Relaxed structures from a DFT study of Ge on Si's site at the Si core of the basal 90° Shockley partial in SiC (P63mc)

They can include metastable forms and reference structures, such as a clean host or a free molecule. Learned potentials proposed many of the starting structures, and made any amorphous part.

The defect in the dipole's cell (C448GeSi447, charge +1, net moment 1 μB), relaxed in r2SCAN:
896
Lattice="19.5527 -20.1928 -1.5565 17.7566 20.1928 1.5522 0 0 12.3107" pbc="T T T"
Si 8.975 -2.385 -0.185
C 8.89 -5.503 -0.063
C 17.577 -17.965 -0.015
Si 19.371 -17.341 -0.01
C 19.454 -15.449 -0.011
Si 15.94 -14.792 -0.012
Si 21.244 -14.824 -0.012
C 15.97 -12.904 -0.012
C 21.283 -12.921 -0.013
Si 14.207 -12.272 -0.013
Si 19.513 -12.288 -0.012
Si 24.853 -12.312 -0.019
C 14.205 -10.4 -0.013
C 19.52 -10.396 -0.011
C 24.865 -10.4 -0.014
Si 12.43 -9.787 -0.015
Si 17.743 -9.765 -0.011
Si 23.083 -9.759 -0.012
Si 28.433 -9.765 -0.016
C 12.412 -7.914 -0.019
C 17.721 -7.872 -0.01
C 23.075 -7.847 -0.008
C 28.442 -7.835 -0.009
Si 8.883 -7.351 -0.035
Si 14.171 -7.28 -0.012
Si 19.489 -7.242 -0.009
Si 24.856 -7.205 -0.007
Si 30.235 -7.211 -0.016
C 14.13 -5.404 -0.008
C 19.437 -5.351 -0.006
C 24.827 -5.292 -0.001
C 30.26 -5.291 -0.02
Si 10.644 -4.885 -0.019
Si 5.409 -4.811 -0.021
Si 15.874 -4.747 -0.005
Si 21.2 -4.709 -0.007
Si 32.082 -4.694 -0.011
Si 26.616 -4.633 0.035
C 10.653 -3.055 -0.008
C 5.49 -2.925 -0.019
C 15.775 -2.856 0.002
C 21.087 -2.812 -0.008
C 32.162 -2.786 -0.017
Si 13.989 -2.253 0.004
Si 3.79 -2.238 0.01
Si 19.265 -2.198 -0.003
Si 24.641 -2.124 0.018
Si 30.376 -2.118 -0.028
C 13.787 -0.366 0.029
C 19.056 -0.313 0
C 36.005 -0.304 -0.007
C 26.56 -2.701 0.098
C 4.054 -0.345 0.071
Si 5.933 0.243 0.123
Si 11.992 0.229 0.072
Si 27.164 0.538 0.386
Si 9.406 0.204 1.202
C 8.072 -3.027 1.362
Si 25.065 0.537 1.417
C 8.968 2.095 1.413
C 20.231 -17.98 1.532
C 22.119 -15.466 1.529
C 16.805 -15.432 1.526
Si 23.92 -14.852 1.522
Si 18.585 -14.807 1.526
C 13.325 -12.881 1.527
C 18.623 -12.912 1.526
C 23.953 -12.94 1.521
Si 16.857 -12.279 1.526
Si 22.179 -12.297 1.525
C 11.549 -10.408 1.525
C 16.86 -10.397 1.526
C 22.19 -10.395 1.527
C 27.54 -10.411 1.523
Si 9.773 -9.803 1.522
Si 15.085 -9.774 1.526
Si 20.408 -9.763 1.528
Si 25.76 -9.759 1.526
C 9.765 -7.94 1.511
C 15.063 -7.892 1.526
C 20.391 -7.862 1.53
C 25.762 -7.835 1.53
Si 11.53 -7.322 1.525
Si 16.824 -7.256 1.529
Si 22.166 -7.229 1.531
Si 27.549 -7.196 1.535
C 6.256 -5.455 1.515
C 11.509 -5.462 1.529
C 16.773 -5.37 1.533
C 22.118 -5.332 1.533
C 27.557 -5.275 1.548
Si 8.029 -4.875 1.457
Si 13.242 -4.785 1.53
Si 18.527 -4.726 1.533
Si 23.89 -4.682 1.536
Si 29.384 -4.664 1.533
C 2.888 -2.87 1.541
C 13.168 -2.895 1.542
C 18.414 -2.832 1.537
C 23.774 -2.785 1.539
C 29.454 -2.763 1.533
Si 6.373 -2.357 1.526
Si 11.396 -2.31 1.526
Si 16.61 -2.216 1.543
Si 21.936 -2.178 1.536
Si 33.117 -2.177 1.527
C 1.343 -0.317 1.55
C 21.689 -0.294 1.536
C 33.356 -0.282 1.502
Si 19.89 0.329 1.544
Si 35.163 0.338 1.525
Si 29.929 0.398 1.52
C 19.725 2.221 1.544
Si 5.182 2.796 1.544
Si 10.753 2.757 1.516
Si 16.154 2.822 1.547
Si 21.465 2.868 1.542
Si 31.86 2.898 1.541
C 5.248 4.697 1.535
C 10.688 4.659 1.531
C 16.069 4.712 1.543
C 21.396 4.751 1.546
C 31.92 4.781 1.541
Si 7.057 5.306 1.509
Si 12.47 5.315 1.54
Si 17.837 5.356 1.543
Si 28.426 5.463 1.545
C 7.077 7.229 1.527
C 12.444 7.226 1.541
C 17.799 7.251 1.543
C 23.118 7.285 1.546
C 28.426 7.324 1.541
Si 10.655 7.852 1.538
Si 16.013 7.87 1.543
Si 21.34 7.89 1.544
Si 26.651 7.922 1.546
C 10.658 9.771 1.542
C 16.007 9.765 1.544
C 21.328 9.766 1.542
C 26.644 9.78 1.537
Si 14.229 10.401 1.544
Si 19.557 10.397 1.543
Si 24.867 10.386 1.539
C 14.251 12.308 1.547
C 19.572 12.288 1.544
C 24.866 12.252 1.535
Si 16.041 12.929 1.546
Si 21.347 12.9 1.542
C 16.095 14.824 1.549
C 21.389 14.781 1.543
Si 17.892 15.449 1.549
Si 27.66 -2.106 1.605
C 11.156 -0.42 1.593
C 16.395 -0.331 1.561
Si 3.152 0.303 1.567
Si 14.571 0.285 1.585
C 3.352 2.194 1.55
C 14.384 2.178 1.551
C 30.083 2.288 1.553
C 24.91 2.387 1.553
Si 26.66 2.997 1.595
C 26.665 4.848 1.57
Si 23.144 5.408 1.55
C 18.003 17.347 1.555
Si 16.255 17.993 1.551
C 28.161 -0.246 1.732
C 6.745 -0.522 1.758
C 8.277 -0.526 2.471
Si 8.808 -2.357 2.906
Si 8.883 -7.337 3.045
C 8.878 -5.478 3.02
Si 10.618 -4.83 3.049
Si 24.68 -2.126 3.046
C 24.401 -0.241 3.004
C 30.81 -0.25 3.014
Si 7.942 2.718 2.972
C 7.954 4.641 3.026
C 17.574 -17.964 3.064
Si 19.368 -17.34 3.068
C 19.452 -15.448 3.066
Si 15.951 -14.779 3.065
Si 21.242 -14.823 3.066
C 15.976 -12.896 3.066
C 21.282 -12.921 3.064
Si 14.209 -12.273 3.067
Si 19.511 -12.287 3.066
Si 24.855 -12.314 3.058
C 14.207 -10.402 3.066
C 19.52 -10.396 3.067
C 24.866 -10.401 3.064
Si 12.432 -9.791 3.063
Si 17.742 -9.766 3.067
Si 23.084 -9.759 3.066
Si 28.433 -9.765 3.065
C 12.418 -7.924 3.059
C 17.72 -7.873 3.068
C 23.076 -7.847 3.069
C 28.443 -7.835 3.074
Si 14.173 -7.282 3.063
Si 19.488 -7.242 3.069
Si 24.858 -7.205 3.069
Si 30.235 -7.211 3.076
C 14.133 -5.405 3.065
C 19.435 -5.352 3.072
C 24.831 -5.292 3.071
C 30.262 -5.291 3.084
Si 5.409 -4.817 3.065
Si 15.874 -4.746 3.072
Si 21.199 -4.71 3.072
Si 32.088 -4.7 3.074
Si 26.621 -4.631 3.075
C 5.496 -2.939 3.073
C 10.575 -2.936 3.057
C 15.771 -2.852 3.079
C 21.082 -2.816 3.076
C 32.18 -2.802 3.078
C 26.571 -2.694 3.075
Si 3.785 -2.248 3.08
Si 13.98 -2.247 3.086
Si 19.263 -2.2 3.078
Si 30.41 -2.119 3.069
C 13.701 -0.365 3.141
C 3.971 -0.35 3.11
C 19.052 -0.315 3.079
C 36 -0.302 3.074
Si 5.766 0.241 3.146
Si 0.505 0.322 3.092
Si 17.248 0.312 3.09
Si 22.548 0.362 3.051
Si 32.564 0.365 3.053
C 6.068 2.131 3.067
C 11.663 2.12 3.087
C 17.072 2.205 3.084
C 22.354 2.248 3.082
C 32.709 2.256 3.074
C 27.527 2.377 3.14
Si 2.488 2.831 3.092
Si 13.453 2.782 3.091
Si 18.824 2.845 3.081
Si 24.066 2.937 3.099
Si 34.487 2.873 3.075
Si 29.279 3.004 3.086
C 13.378 4.681 3.081
C 18.742 4.731 3.082
C 24.03 4.804 3.099
C 29.3 4.852 3.079
Si 9.759 5.278 3.065
Si 15.157 5.335 3.083
Si 20.499 5.376 3.083
Si 31.071 5.44 3.079
Si 25.781 5.452 3.102
C 9.758 7.207 3.075
C 15.123 7.238 3.082
C 20.463 7.263 3.083
C 25.77 7.314 3.088
Si 7.978 7.86 3.07
Si 13.333 7.859 3.082
Si 18.682 7.879 3.082
Si 23.993 7.908 3.085
Si 29.311 7.923 3.08
C 13.332 9.766 3.083
C 18.672 9.766 3.082
C 23.983 9.772 3.079
Si 11.553 10.416 3.082
Si 16.898 10.399 3.083
Si 22.21 10.393 3.081
C 11.569 12.341 3.085
C 16.919 12.297 3.084
C 22.217 12.272 3.08
Si 13.367 12.948 3.084
Si 18.7 12.918 3.084
Si 23.99 12.87 3.073
C 18.753 14.808 3.086
C 13.411 14.85 3.085
Si 20.539 15.428 3.084
Si 15.223 15.465 3.087
C 15.326 17.365 3.088
Si 18.911 17.979 3.094
Si 11.821 0.22 3.188
Si 27.868 0.568 3.426
Si 8.339 0.213 4.293
C 8.057 -3.006 4.496
Si 29.983 0.544 4.48
C 8.796 2.081 4.503
C 20.229 -17.978 4.606
Si 22.038 -17.359 4.61
C 22.118 -15.464 4.603
C 16.804 -15.433 4.604
Si 23.919 -14.85 4.597
Si 18.585 -14.808 4.606
C 13.323 -12.886 4.605
C 18.622 -12.913 4.605
C 23.953 -12.939 4.597
Si 16.858 -12.279 4.606
Si 22.178 -12.296 4.602
C 11.55 -10.407 4.602
C 16.86 -10.396 4.606
C 22.19 -10.395 4.605
C 27.539 -10.412 4.6
Si 9.773 -9.804 4.597
Si 15.085 -9.772 4.604
Si 20.409 -9.762 4.606
Si 25.76 -9.758 4.603
C 9.766 -7.943 4.583
C 15.062 -7.889 4.604
C 20.393 -7.86 4.608
C 25.761 -7.833 4.608
Si 11.528 -7.32 4.589
Si 16.824 -7.255 4.607
Si 22.169 -7.226 4.608
Si 27.544 -7.187 4.612
C 6.257 -5.461 4.597
C 11.508 -5.457 4.582
C 16.772 -5.37 4.61
C 22.126 -5.326 4.61
C 27.535 -5.25 4.624
Si 8.021 -4.866 4.556
Si 13.248 -4.797 4.604
Si 18.526 -4.727 4.612
Si 23.903 -4.675 4.609
Si 29.339 -4.613 4.609
C 2.89 -2.865 4.621
C 13.182 -2.917 4.614
C 18.412 -2.834 4.616
C 23.813 -2.767 4.604
C 29.335 -2.632 4.604
Si 11.415 -2.363 4.627
Si 6.376 -2.298 4.609
Si 16.611 -2.217 4.619
Si 21.952 -2.178 4.608
Si 33.129 -2.177 4.608
C 1.358 -0.317 4.641
C 16.407 -0.331 4.626
C 21.71 -0.294 4.591
C 33.361 -0.283 4.603
Si 14.596 0.287 4.642
Si 19.895 0.33 4.61
Si 35.163 0.338 4.615
Si 25.113 0.395 4.586
C 3.367 2.188 4.634
C 14.399 2.18 4.624
C 19.723 2.22 4.62
C 24.958 2.287 4.627
C 30.139 2.391 4.617
Si 10.683 2.684 4.599
Si 5.202 2.782 4.628
Si 16.161 2.825 4.623
Si 21.462 2.869 4.618
Si 31.895 2.941 4.614
C 10.655 4.619 4.611
C 5.255 4.687 4.615
C 16.073 4.714 4.621
C 21.394 4.751 4.622
C 26.662 4.839 4.643
C 31.94 4.81 4.617
Si 7.064 5.293 4.588
Si 12.452 5.295 4.617
Si 17.84 5.358 4.621
Si 23.139 5.42 4.627
Si 28.426 5.455 4.626
C 7.08 7.221 4.604
C 12.436 7.215 4.618
C 17.8 7.252 4.621
C 23.115 7.291 4.624
C 28.426 7.319 4.621
Si 10.653 7.852 4.615
Si 16.014 7.87 4.62
Si 21.338 7.893 4.622
Si 26.651 7.92 4.623
C 10.658 9.771 4.619
C 16.007 9.765 4.621
C 21.327 9.768 4.62
C 26.644 9.778 4.615
Si 14.23 10.403 4.621
Si 19.556 10.397 4.621
Si 24.868 10.388 4.616
C 14.251 12.311 4.623
C 19.571 12.287 4.622
C 24.867 12.257 4.612
Si 16.041 12.929 4.623
Si 21.346 12.899 4.62
C 16.095 14.825 4.625
C 21.388 14.78 4.621
Si 17.892 15.451 4.626
C 18.003 17.349 4.632
Si 16.254 17.994 4.629
Si 27.383 -2.079 4.664
C 6.593 -0.402 4.688
Si 3.18 0.298 4.667
Si 26.665 2.985 4.661
C 11.026 -0.534 4.837
C 26.882 -0.238 4.763
C 9.483 -0.554 5.513
Si 8.974 -2.385 5.971
C 17.577 -17.965 6.14
Si 19.371 -17.341 6.146
C 19.454 -15.449 6.144
Si 15.941 -14.792 6.143
Si 21.244 -14.824 6.144
C 15.97 -12.903 6.143
C 21.283 -12.921 6.142
Si 14.207 -12.27 6.142
Si 19.513 -12.287 6.143
Si 24.853 -12.312 6.136
C 14.205 -10.399 6.142
C 19.52 -10.396 6.144
C 24.865 -10.4 6.142
Si 12.429 -9.787 6.141
Si 17.743 -9.765 6.144
Si 23.083 -9.758 6.144
Si 28.433 -9.765 6.14
C 12.412 -7.914 6.136
C 17.721 -7.872 6.145
C 23.075 -7.847 6.147
C 28.442 -7.834 6.147
Si 8.883 -7.35 6.12
Si 14.171 -7.281 6.143
Si 19.489 -7.242 6.147
Si 24.857 -7.205 6.148
Si 30.235 -7.211 6.139
C 8.89 -5.503 6.092
C 14.13 -5.404 6.147
C 19.437 -5.351 6.149
C 30.26 -5.291 6.134
Si 10.644 -4.886 6.136
Si 5.409 -4.811 6.134
Si 15.874 -4.748 6.15
Si 21.201 -4.709 6.149
Si 32.082 -4.694 6.143
C 10.653 -3.055 6.147
C 5.49 -2.925 6.137
C 21.088 -2.812 6.148
C 32.163 -2.785 6.137
Si 30.378 -2.115 6.125
C 24.276 -0.26 6.116
C 36.007 -0.304 6.149
C 30.652 -0.22 6.072
Si 22.499 0.36 6.141
Si 32.509 0.374 6.121
C 11.69 2.121 6.143
Si 7.953 2.722 6.091
Si 24.068 2.937 6.149
C 7.958 4.644 6.126
Si 9.759 5.281 6.145
Si 7.978 7.86 6.147
C 24.829 -5.29 6.153
Si 26.618 -4.632 6.182
C 15.775 -2.857 6.158
C 26.565 -2.696 6.236
Si 13.989 -2.253 6.16
Si 3.79 -2.238 6.166
Si 19.266 -2.199 6.153
Si 24.654 -2.132 6.17
C 13.786 -0.366 6.184
C 4.054 -0.345 6.226
C 19.06 -0.313 6.156
Si 11.991 0.229 6.227
Si 0.5 0.323 6.167
Si 17.241 0.312 6.168
C 6.099 2.14 6.184
C 17.07 2.204 6.164
C 22.352 2.248 6.156
C 32.698 2.258 6.152
C 27.513 2.363 6.212
Si 13.465 2.794 6.154
Si 18.825 2.842 6.161
Si 34.484 2.871 6.156
Si 29.274 2.96 6.168
C 13.383 4.688 6.156
C 18.742 4.729 6.161
C 24.031 4.802 6.159
C 29.293 4.825 6.165
Si 15.16 5.338 6.158
Si 20.499 5.375 6.161
Si 31.066 5.431 6.157
Si 25.781 5.453 6.175
C 9.759 7.209 6.152
C 15.124 7.24 6.159
C 20.464 7.262 6.161
C 25.769 7.315 6.164
Si 13.334 7.858 6.156
Si 18.682 7.879 6.16
Si 23.993 7.908 6.162
Si 29.311 7.926 6.157
C 13.334 9.764 6.158
C 18.672 9.765 6.16
C 23.983 9.772 6.157
Si 11.556 10.411 6.159
Si 16.898 10.399 6.161
Si 22.21 10.392 6.158
C 11.575 12.33 6.163
C 16.918 12.298 6.162
C 22.217 12.271 6.158
Si 13.37 12.946 6.164
Si 18.7 12.919 6.162
Si 23.991 12.868 6.152
C 13.417 14.847 6.167
C 18.753 14.809 6.164
Si 20.539 15.431 6.163
Si 15.226 15.464 6.166
C 15.334 17.364 6.168
Si 18.913 17.98 6.174
Si 5.933 0.243 6.278
Si 27.205 0.554 6.456
Si 9.406 0.204 7.357
C 8.072 -3.027 7.518
Si 8.029 -4.875 7.612
Si 25.057 0.539 7.599
C 8.968 2.095 7.569
C 20.23 -17.98 7.688
C 22.119 -15.466 7.684
C 16.805 -15.432 7.681
Si 23.92 -14.852 7.677
Si 18.585 -14.807 7.682
C 13.327 -12.878 7.682
C 18.623 -12.912 7.682
C 23.953 -12.94 7.677
Si 16.857 -12.279 7.681
Si 22.178 -12.296 7.681
C 11.549 -10.407 7.681
C 16.86 -10.397 7.682
C 22.191 -10.395 7.683
C 27.54 -10.411 7.678
Si 9.773 -9.803 7.678
Si 15.085 -9.774 7.682
Si 20.408 -9.763 7.684
Si 25.76 -9.759 7.681
C 9.765 -7.941 7.666
C 15.063 -7.892 7.681
C 20.391 -7.862 7.686
C 25.762 -7.835 7.686
Si 11.529 -7.322 7.681
Si 16.824 -7.256 7.685
Si 22.167 -7.229 7.686
Si 27.549 -7.195 7.69
C 6.256 -5.455 7.671
C 11.509 -5.462 7.685
C 16.773 -5.37 7.688
C 22.12 -5.332 7.688
C 27.557 -5.272 7.701
Si 13.242 -4.785 7.685
Si 18.527 -4.727 7.689
Si 23.892 -4.682 7.69
Si 29.385 -4.665 7.688
C 2.888 -2.87 7.696
C 13.168 -2.895 7.698
C 18.414 -2.833 7.692
C 23.78 -2.783 7.692
C 29.454 -2.764 7.687
Si 6.373 -2.358 7.681
Si 11.396 -2.31 7.682
Si 16.61 -2.217 7.698
Si 21.94 -2.18 7.691
Si 33.116 -2.177 7.681
Si 27.655 -2.119 7.74
C 11.156 -0.421 7.748
C 1.343 -0.317 7.706
C 16.394 -0.331 7.715
C 21.703 -0.294 7.689
C 33.355 -0.282 7.656
Si 3.152 0.303 7.723
Si 14.57 0.285 7.739
Si 19.894 0.329 7.697
Si 35.163 0.338 7.68
Si 29.936 0.406 7.654
C 3.352 2.194 7.706
C 14.383 2.178 7.706
C 19.728 2.221 7.699
C 30.079 2.292 7.706
C 24.922 2.379 7.708
Si 5.182 2.796 7.699
Si 10.753 2.757 7.671
Si 16.154 2.822 7.702
Si 21.468 2.87 7.698
Si 31.861 2.9 7.695
Si 26.666 3.009 7.748
C 5.248 4.697 7.691
C 10.688 4.659 7.686
C 16.068 4.712 7.699
C 21.397 4.751 7.701
C 31.92 4.782 7.696
C 26.664 4.856 7.72
Si 7.057 5.306 7.664
Si 12.469 5.315 7.695
Si 17.837 5.356 7.699
Si 23.146 5.407 7.706
Si 28.428 5.467 7.7
C 7.077 7.229 7.682
C 12.444 7.226 7.696
C 17.798 7.251 7.699
C 23.119 7.283 7.701
C 28.426 7.327 7.696
Si 10.655 7.852 7.693
Si 16.013 7.87 7.699
Si 21.341 7.89 7.699
Si 26.651 7.922 7.701
C 10.658 9.771 7.697
C 16.007 9.765 7.699
C 21.329 9.766 7.698
C 26.644 9.78 7.693
Si 14.229 10.401 7.699
Si 19.558 10.397 7.699
Si 24.867 10.387 7.695
C 14.251 12.308 7.702
C 19.572 12.287 7.7
C 24.866 12.252 7.69
Si 16.041 12.929 7.702
Si 21.347 12.9 7.697
C 16.095 14.824 7.704
C 21.389 14.781 7.698
Si 17.892 15.449 7.704
C 18.003 17.346 7.71
Si 16.256 17.993 7.707
C 28.152 -0.268 7.791
C 6.745 -0.522 7.914
C 8.277 -0.526 8.627
Si 8.808 -2.357 9.061
Si 7.942 2.718 9.127
C 17.572 -17.964 9.219
Si 19.367 -17.34 9.223
C 19.451 -15.448 9.222
Si 15.951 -14.779 9.222
Si 21.242 -14.823 9.221
C 15.976 -12.896 9.222
C 21.281 -12.921 9.22
Si 14.21 -12.273 9.223
Si 19.511 -12.287 9.221
Si 24.855 -12.314 9.214
C 14.207 -10.402 9.222
C 19.52 -10.396 9.222
C 24.867 -10.401 9.219
Si 12.432 -9.791 9.219
Si 17.742 -9.766 9.222
Si 23.084 -9.759 9.222
Si 28.433 -9.765 9.22
C 12.418 -7.924 9.215
C 17.72 -7.873 9.223
C 23.076 -7.846 9.224
C 28.442 -7.834 9.23
Si 8.883 -7.337 9.2
Si 14.173 -7.282 9.219
Si 19.489 -7.242 9.225
Si 24.858 -7.205 9.225
Si 30.235 -7.212 9.231
C 8.878 -5.478 9.175
C 14.133 -5.405 9.22
C 19.435 -5.352 9.228
C 24.832 -5.291 9.226
C 30.262 -5.292 9.24
Si 5.409 -4.817 9.22
Si 10.618 -4.83 9.205
Si 15.874 -4.746 9.227
Si 21.199 -4.711 9.227
Si 32.087 -4.701 9.23
Si 26.622 -4.629 9.23
C 5.496 -2.94 9.228
C 10.575 -2.936 9.212
C 15.771 -2.852 9.235
C 21.083 -2.816 9.228
C 32.177 -2.801 9.233
C 26.575 -2.689 9.229
Si 3.785 -2.248 9.236
Si 13.98 -2.247 9.242
Si 19.263 -2.2 9.232
Si 24.683 -2.13 9.205
Si 30.405 -2.124 9.225
C 19.051 -0.315 9.23
C 30.795 -0.251 9.161
C 35.998 -0.302 9.23
C 24.411 -0.242 9.17
Si 0.505 0.321 9.248
Si 17.247 0.312 9.242
Si 22.544 0.363 9.213
Si 32.561 0.366 9.202
C 6.068 2.131 9.223
C 11.663 2.12 9.242
C 17.072 2.205 9.238
C 22.357 2.248 9.238
C 32.706 2.257 9.229
Si 2.488 2.831 9.248
Si 13.453 2.782 9.246
Si 18.825 2.845 9.236
Si 34.486 2.873 9.23
Si 29.282 3.017 9.242
C 7.954 4.641 9.182
C 13.378 4.681 9.236
C 18.742 4.731 9.237
C 29.304 4.861 9.235
Si 9.759 5.278 9.221
Si 15.157 5.335 9.238
Si 20.499 5.376 9.238
Si 31.074 5.445 9.235
C 9.758 7.207 9.231
C 15.122 7.239 9.238
C 20.464 7.263 9.238
C 25.77 7.314 9.244
Si 7.978 7.86 9.225
Si 13.333 7.859 9.237
Si 18.682 7.879 9.237
Si 23.993 7.908 9.24
Si 29.311 7.924 9.236
C 13.332 9.766 9.238
C 18.672 9.766 9.237
C 23.983 9.772 9.234
Si 11.553 10.416 9.237
Si 16.898 10.399 9.238
Si 22.211 10.393 9.236
C 11.568 12.342 9.24
C 16.919 12.298 9.24
C 22.217 12.272 9.235
Si 13.367 12.948 9.24
Si 18.7 12.918 9.239
Si 23.99 12.87 9.229
C 18.753 14.808 9.242
C 13.411 14.851 9.241
Si 20.539 15.428 9.24
Si 15.222 15.465 9.242
C 15.326 17.366 9.243
Si 18.911 17.979 9.25
C 13.701 -0.365 9.296
C 3.972 -0.35 9.265
Si 5.766 0.24 9.302
Si 11.821 0.22 9.343
C 27.524 2.435 9.296
Si 24.072 2.933 9.263
C 24.033 4.8 9.254
Si 25.782 5.452 9.26
Ge 27.875 0.555 9.606
Si 8.34 0.214 10.449
Si 30.01 0.542 10.645
C 9.766 -7.943 10.739
Si 11.528 -7.32 10.744
C 11.508 -5.457 10.738
Si 8.021 -4.866 10.711
C 8.058 -3.006 10.651
C 21.695 -0.294 10.742
C 8.796 2.081 10.658
Si 7.064 5.293 10.743
C 20.228 -17.978 10.761
Si 22.038 -17.359 10.765
C 22.118 -15.464 10.758
C 16.804 -15.434 10.76
Si 23.919 -14.85 10.752
Si 18.585 -14.808 10.762
C 13.322 -12.888 10.761
C 18.622 -12.913 10.761
C 23.953 -12.939 10.752
Si 16.857 -12.279 10.761
Si 22.178 -12.296 10.758
C 11.55 -10.408 10.758
C 16.86 -10.397 10.762
C 22.19 -10.395 10.76
C 27.539 -10.412 10.755
Si 9.773 -9.805 10.753
Si 15.085 -9.772 10.76
Si 20.409 -9.762 10.761
Si 25.76 -9.758 10.759
C 15.062 -7.889 10.76
C 20.393 -7.86 10.763
C 25.76 -7.833 10.764
Si 16.824 -7.255 10.762
Si 22.169 -7.226 10.764
Si 27.544 -7.186 10.769
C 6.257 -5.461 10.752
C 16.772 -5.37 10.765
C 22.126 -5.326 10.765
C 27.533 -5.248 10.781
Si 13.248 -4.796 10.759
Si 18.526 -4.727 10.767
Si 23.903 -4.675 10.765
Si 29.338 -4.614 10.766
C 2.89 -2.865 10.776
C 13.183 -2.917 10.769
C 18.413 -2.833 10.77
C 23.812 -2.768 10.759
C 29.333 -2.634 10.763
Si 11.415 -2.363 10.782
Si 6.376 -2.298 10.764
Si 16.611 -2.217 10.774
Si 21.949 -2.176 10.762
Si 33.126 -2.178 10.763
Si 27.375 -2.089 10.838
C 6.594 -0.402 10.843
C 1.357 -0.317 10.796
C 16.408 -0.331 10.78
C 33.352 -0.283 10.757
Si 3.18 0.298 10.822
Si 14.596 0.287 10.797
Si 19.889 0.329 10.761
Si 35.159 0.339 10.769
Si 25.104 0.387 10.774
C 3.367 2.188 10.79
C 14.399 2.18 10.779
C 19.722 2.22 10.773
C 24.958 2.284 10.791
C 30.137 2.388 10.772
Si 10.684 2.684 10.755
Si 5.202 2.782 10.783
Si 16.161 2.825 10.777
Si 21.46 2.869 10.775
Si 31.894 2.941 10.771
Si 26.661 2.99 10.831
C 10.655 4.619 10.766
C 5.255 4.687 10.771
C 16.073 4.714 10.776
C 21.394 4.752 10.776
C 26.66 4.844 10.805
C 31.939 4.81 10.772
Si 12.452 5.295 10.772
Si 17.84 5.357 10.776
Si 23.139 5.419 10.782
Si 28.426 5.455 10.785
C 7.08 7.221 10.76
C 12.436 7.215 10.774
C 17.8 7.252 10.776
C 23.115 7.291 10.778
C 28.426 7.32 10.777
Si 10.653 7.852 10.77
Si 16.014 7.87 10.776
Si 21.339 7.892 10.777
Si 26.651 7.92 10.781
C 10.658 9.771 10.774
C 16.007 9.765 10.776
C 21.327 9.768 10.775
C 26.643 9.777 10.77
Si 14.23 10.403 10.776
Si 19.556 10.397 10.776
Si 24.868 10.388 10.772
C 14.251 12.311 10.778
C 19.571 12.287 10.777
C 24.867 12.257 10.767
Si 16.041 12.929 10.779
Si 21.346 12.899 10.775
C 16.095 14.825 10.78
C 21.388 14.78 10.777
Si 17.892 15.451 10.781
C 18.002 17.35 10.787
Si 16.253 17.994 10.784
C 11.026 -0.534 10.992
C 26.854 -0.273 11.001
C 9.483 -0.554 11.668
C 30.646 -0.222 12.238
Si 7.953 2.722 12.246
C 24.229 -0.263 12.274
Si 0.499 0.323 12.322
Si 17.24 0.312 12.323
Si 22.483 0.353 12.294
Si 32.506 0.373 12.281
C 6.099 2.14 12.339
C 11.69 2.121 12.298
C 17.069 2.204 12.319
C 22.345 2.247 12.31
C 32.697 2.257 12.308
Si 13.466 2.794 12.309
Si 18.824 2.842 12.316
Si 24.061 2.938 12.312
Si 34.483 2.87 12.312
Si 29.266 2.95 12.329
C 7.958 4.644 12.281
C 13.383 4.688 12.312
C 18.741 4.729 12.315
C 24.028 4.804 12.314
C 29.292 4.82 12.321
Si 9.759 5.281 12.3
Si 15.16 5.338 12.313
Si 20.499 5.375 12.316
Si 31.064 5.429 12.314
Si 25.779 5.452 12.335
C 9.759 7.209 12.308
C 15.124 7.24 12.314
C 20.463 7.263 12.316
C 25.768 7.315 12.322
Si 7.978 7.86 12.302
Si 13.334 7.858 12.312
Si 18.682 7.879 12.316
Si 23.992 7.908 12.318
Si 29.311 7.925 12.314
C 13.334 9.764 12.314
C 18.672 9.766 12.315
C 23.983 9.772 12.312
Si 11.556 10.411 12.314
Si 16.898 10.399 12.316
Si 22.21 10.392 12.314
C 11.574 12.33 12.318
C 16.918 12.298 12.317
C 22.217 12.271 12.313
Si 13.369 12.946 12.319
Si 18.7 12.919 12.317
Si 23.991 12.868 12.308
C 13.417 14.847 12.322
C 18.753 14.809 12.319
Si 20.539 15.431 12.318
Si 15.225 15.464 12.321
C 15.332 17.364 12.324
Si 18.913 17.98 12.33
C 27.512 2.35 12.375
